{"compound": "HfSSe", "system": "sheet", "method": "DFT (PBEsol)", "E_vac − E_VBM [eV]": 5.67}
{"compound": "ordered AlAs0.5Sb0.5", "space_group": "R3m", "system": "[11-20] axis strained uniaxially by -2%", "method": "r2SCAN+D3(BJ)", "theoretical bandgap [eV]": 0.83}
{"compound": "cubic Ba2BiSbO6", "system": "uniaxial strain ∥ [111]: +2%, transverse dimensions constant", "method": "DFT (PBE)", "average nearest-neighbor distance ⟨d_NN⟩ [Å]": 2.268, "smallest first-neighbour distance of antimony [Å]": 2.032, "largest Sb–ligand distance in the first coordination shell [Å]": 2.032}
{"compound": "LaNdBi2", "space_group": "R-3m", "system": "(0001) in-plane biaxial strain of -1.5%", "method": "DFT (PBE)", "magnetic moment [μB per atom]": 0.78}
{"compound": "GeSc2S2Te2", "space_group": "Cm", "system": "external pressure of 4 GPa", "method": "r2SCAN meta-GGA", "unit-cell parameter a [Å]": 12.32, "lattice constant b [Å]": 5.535, "lattice parameter c [Å]": 10.93, "density [g/cm3]": 4.809, "average nearest-neighbor distance ⟨d_NN⟩ [Å]": 2.558}
{"compound": "NbSnTe4", "space_group": "P-3m1", "method": "PBE+D3(BJ)", "theoretical bandgap [eV]": 0.00}
{"compound": "SnCSi2O8", "space_group": "Pmmm", "method": "MACE-MPA-0 (machine-learned potential)", "softest optical mode frequency at q = 0 (negative if unstable) [1/cm]": -808.0}
{"compound": "MnCoNi2", "space_group": "Pmmm", "system": "-2% uniaxial strain along [100]", "method": "DFT (PBEsol)", "magnetic moment [μB per atom]": 0.00}